r2SCAN+rVV10 predicts that tetragonal Fe₅Si (P4/mmm) has a net spin moment of 2.0 Bohr magnetons per atom.